Calculated properties

We ran r2SCAN-D4//rev-vdW-DF2 on solid Pt(C8H5F3NO)2 (C8H5F3NO has SMILES [O-]C(=Cc1ccccn1)C(F)(F)F) (molecular crystal, space group P-1, 2 formula units per primitive cell) (remark: the same calculation in rev-vdW-DF2 missed its lab check on differences between like compounds) and found that its sublimation enthalpy at 298 K is 138.9 kJ/mol.

When the sublimation Sn3(Me)6S3(s) → Sn3(Me)6S3(g) (crystal type: molecular, space group: P43212, formula units per primitive cell: 4) is calculated with rev-vdW-DF2 (remark: this method missed its lab check on differences between like compounds; this functional's sublimation energies depend on the pseudopotentials), the sublimation enthalpy at 298 K is 113.7 kJ/mol.

We ran r2SCAN+rVV10//rev-vdW-DF2 on solid Ti(C4H12AsClN2)(NMe2)Cl3 (C4H12AsClN2 has SMILES CN(C)[As](Cl)N(C)C) (molecular crystal, space group P21/c, 4 formula units per primitive cell) (remark: the same calculation in rev-vdW-DF2 missed its lab check on differences between like compounds) and found that its sublimation enthalpy at 298 K is 129.5 kJ/mol.